Calculated properties

| Compound | Space group | System | Theory | Adsorption energy of whole H2O in r2SCAN [eV] |
|---|---|---|---|---|
| tetragonal Co4Zn(121) | I4/m, #87 | - | DFT (r2SCAN) | -0.43 |
| rhombohedral Hf2Ta2C3(10-17) | R-3m, #166 | - | DFT (r2SCAN) | -0.81 |
| hexagonal Nb5CuSn3(10-10) | P6_3/mcm, #193 | - | DFT (r2SCAN) | -0.74 |
| monoclinic Pt3Bi4Te2(100) | P2_1, #4 | - | DFT (r2SCAN) | -0.23 |
| CrB-type manganese monoboride(111) | - | - | DFT (r2SCAN) | -0.64 |
| orthorhombic TiOsGe(101) | Ima2, #46 | - | DFT (r2SCAN) | -0.99 |
| NbRuB | Cmcm | (010) surface | DFT (r2SCAN) | -0.90 |
| monoclinic Zr4N5(201) | C2/m, #12 | - | DFT (r2SCAN) | -0.92 |
| MnNi5 | Cmmm | (131) surface | DFT (r2SCAN) | -0.56 |
| cubic Zr3Ru4In(110) | Im-3m, #229 | - | DFT (r2SCAN) | -0.88 |
| MnP-type nickel monogermanide(011) | - | - | DFT (r2SCAN) | -0.25 |